Simulation summary

DFT (PBE) run on Ta3V2B3 [P6_3/mcm] finished: volume = 12 Å³/atom
r2SCAN+rVV10 run on Nb2Br7F3 [C2] finished: volume = 29 Å³/atom
DFT (PBE) run on Eu7O7Br4 [R3m] finished: volume = 21 Å³/atom
HSEsol run on Sr2PI [Fd-3m] finished: volume = 33 Å³/atom
DFT (r2SCAN) run on Rb2PtH2 [I4/mmm] finished: volume = 23 Å³/atom
r2SCANh run on Lu3AgSiS7 [P6_3] finished: volume = 20 Å³/atom
DFT (r2SCAN) run on Os3Ir2Cu3 [P-6m2] finished: volume = 13 Å³/atom
DFT (r2SCAN) run on CaYSnN3 [P3m1] finished: volume = 14 Å³/atom